| compound | system | functional | density of electronic states g(E) within roughly 0.4 eV on either side of the Fermi level [states/eV per atom] |
|---|---|---|---|
| A15 Mo3Ir | Ce on the Mo site (CeMo), 1 in every 24 substituted | DFT-r2SCAN | 1.023 |